When palladium cluster (n = 5) on a bare NiAl(110) substrate (unreacted with the surface) is calculated with r2SCAN+rVV10 (remark: this method missed its lab check), the energy of the heaped or upright form relative to the flat-lying form is 1.25 eV. We ran r2SCAN ΔSCF on r2SCAN+rVV10 geometries on a surface Al atom (bonded to 5 O, and to N of the adsorbate; 1.9 Å below the adsorbate-free surface's top heavy atom) beside intact adsorbed EtNH2 on a-Al2O3 with OH coverage of 7.2 nm⁻² (coverage 0.90 per nm²) (remark: one small patch, and a learned potential made the glass; the surface is metastable, as it has a lower form) and found that its Al 2p3/2 core-level shift with respect to the substrate line is 0.51 eV, its Al 2p3/2 initial-state shift vs. the substrate line is 0.42 eV and its screening component of the substrate-referenced aluminum 2p3/2 binding-energy shift is 0.09 eV. When InAs (F-43m) (under a constant hydrostatic pressure of 8 GPa, in tension along [100], other stresses relaxed, stress and strain counted from the hydrostatic state) is calculated with HSE06 on r2SCAN geometries (remark: past the first instability in r2SCAN; on a coarse k-mesh that may miss the band edges), the band gap at the r2SCAN maximum stress is 0.00 eV. When the (Hf_Si–Vac_N) defect complex in beta-Si3N4 (charge 0, spin 1/2, on the N site with 3 Si at a mean 1.73 Å, about Cs symmetry, nucleus: Si with 3 N at 1.75 Å, 2.76 Å from the atom with the most spin) is calculated with PBEsol on HSE06 geometries (remark: the isotropic part lacks core polarization), the A_iso(²⁹Si) is -328 MHz and the anisotropic part b of the silicon-29 hyperfine interaction (where A∥ = a + 2b) is -20.2 MHz. We ran HISS on Ta_Ga in monoclinic Ga2O3 (on the Ga site with 6 O neighbours at a mean 2.00 Å, net spin 0 μB at charge +2 and 1 μB at charge +1) (remark: such barriers missed their lab check, and real ones can be far lower) and found that its classical electron-capture energy barrier from the crossing of the configuration-coordinate curves, initial charge +2 is 0.01 eV and its E_b (Marcus), electron capture, q = +2 is 0.01 eV. When the recoil ejection of O from the surface of Ru(0001), with a quarter layer of O in hcp hollows (2×2) (kick 50° from the outward normal at a random open azimuth to the O atom, which has 3 O-Ru bonds to the surface and is outermost, 1.01 nm² cell at 0 K, one trajectory after a recoil of 13.49 eV) is calculated with r2SCAN molecular dynamics, the potential energy change at 6.48 fs is 1.48 eV, the potential energy change at 14.29 fs is 3.56 eV, the potential energy change at 25.42 fs is 4.83 eV, the potential energy change at 41.81 fs is 5.61 eV and the potential energy change at 60.58 fs is 5.83 eV. We ran PBEsol (partly with r2SCAN force constants) + T-matrix and Boltzmann transport on interstitial Cr in 4H-SiC (P63mc) (4H polytype, charge +1, 1 unpaired electron, no free-carrier scattering, 1e20 defects/cm³) (remark: the same calculation in r2SCAN missed its lab check on dopants that give free carriers; the defect's scattering is probably a little low; leaves out scattering by the defect's spin or reorientation) and found that its mode-averaged phonon-defect scattering rate at ν = 2 THz is 0.33 ns⁻¹, its mode-averaged phonon-defect scattering rate at ν = 3 THz is 1.8 ns⁻¹, its mode-averaged phonon-defect scattering rate at ν = 4 THz is 6.3 ns⁻¹, its mode-averaged phonon-defect scattering rate at ν = 6 THz is 40 ns⁻¹, its mode-averaged phonon-defect scattering rate at ν = 8 THz is 130 ns⁻¹ and its mode-averaged phonon-defect scattering rate at ν = 12 THz is 130 ns⁻¹. When Ta substituting for one Co atom at a depth of 1.9 Å in Co/Si-terminated CoSi2(110) (Ta relaxes off the site) is calculated with r2SCAN+rVV10 on rescaled rev-vdW-DF2 geometries (remark: the same calculation in rev-vdW-DF2 missed its lab check on pure metals; metastable, as the impurity lies lower away from the site), the Ta_Co defect formation energy (μ_Ta from solid Ta, μ_Co from ferromagnetic bulk Co) is 1.64 eV.